When trimethoxy(phenyl)silane adsorbed on amorphous HfO2 with 6.7 OH per nm² (1.19 nm² cell) is calculated with r²SCAN+rVV10 (remark: not checked against measurements; includes a surface proton's move; one patch of a glass that a learned potential made), the E_ads of the molecule (negative = bound) is -1.69 eV.
When acetylacetone (enol) adsorbed on bare TiN(100) (1.16 nm² cell) is calculated with rev-vdW-DF2//r²SCAN+rVV10 (remark: not checked against measurements), the E_ads of the molecule (negative = bound) is -1.70 eV.
We ran r²SCAN+rVV10 on tricarbonyl(cycloheptatriene)molybdenum adsorbed on a full inhibitor layer of butylphosphonic acid (bound by BuPO3H2 + OH* → PC4H10O3* + H2O; 3.4 per nm²), less one molecule per cell, on amorphous SiO2 with 4.1 OH per nm² (1.45 nm² cell) (remark: not checked against measurements; one patch of a glass that a learned potential made; the slab has a lower form) and found that its E_ads of the molecule (negative = bound) is -0.64 eV.
When tetrakis(ethylmethylamido)hafnium adsorbed on a full inhibitor layer of acetic acid (bound by AcOH + NH2* → C2H3O2* + NH3; 4.3 per nm²), less one molecule per cell, on amorphous Si₃N₄ film surface with NH₂ and NH site densities of 4.3 and 4.3 nm⁻², respectively (surface cell area 1.16 nm²) is calculated with HSE06-D3(BJ)//r²SCAN+rVV10 (remark: not checked against measurements; crowded by its periodic images; one patch of a glass that a learned potential made; the slab has a lower form), the E_ads of the molecule (negative = bound) is -1.16 eV.
When H2 adsorbed on a full inhibitor layer of aniline (bound by aniline + OH* → C6H6N* + H2O; 4.5 per nm²) on amorphous Al₂O₃ surface bearing 7.2 OH groups per nm² (surface cell area 1.11 nm²) is calculated with ωB97M-V//r²SCAN+rVV10 (remark: r2SCAN+rVV10 missed its lab check on layers' densities and losses; one patch of a glass that a learned potential made; the slab has a lower form), the E_ads of the molecule (negative = bound) is -0.09 eV.
When bis(dimethylamino)dimethylsilane adsorbed on bare ruthenium(0001) (surface cell area 1.01 nm²) is calculated with RPBE//r²SCAN+rVV10 (remark: not checked against measurements), the E_ads of the molecule (negative = bound) is 0.85 eV.
When tetrakis(dimethylamido)hafnium adsorbed on a full inhibitor layer of iodoethane (bound by EtI → C2H4* + I* + ½ H2; 2.7 per nm²) on bare tungsten(110) (surface cell area 1.48 nm²) is calculated with r²SCAN+rVV10 (remark: not checked against measurements), the E_ads of the molecule (negative = bound) is -0.82 eV.
When Mo(CO)6 adsorbed on a full inhibitor layer of butyl(dimethylamino)dimethylsilane (bound by SiMe2(nBu)(NMe2) → SiC8H20N* + ½ H2; 2.0 per nm²), less one molecule per cell, on bare molybdenum(110) (surface cell area 1.54 nm²) is calculated with r²SCAN+rVV10 (remark: not checked against measurements), the E_ads of the molecule (negative = bound) is -0.53 eV.
When MoF6 adsorbed on bare copper(100) (surface cell area 1.01 nm²) is calculated with r²SCAN+rVV10, the E_ads of the molecule (negative = bound) is -1.97 eV.
When tetrakis(dimethylamido)hafnium adsorbed on a full inhibitor layer of ethanol (bound by EtOH + OH* → C2H5O* + H2O; 4.1 per nm²), less one molecule per cell, on amorphous TiO2 with 4.1 OH per nm² (1.46 nm² cell) is calculated with optB88-vdW//r²SCAN+rVV10 (remark: not checked against measurements; one patch of a glass that a learned potential made), the E_ads of the molecule (negative = bound) is -1.86 eV.